1. O vacancy near the interface of the (001) face of monoclinic HfO2 on amorphous SiO2, 0.2 Å from interface 1 in m-HfO2: TASK (remark: one site in one model; the same calculation in HSE06 missed its lab check) CTL (0/-1) relative to the m-HfO2 VBM 4.92 eV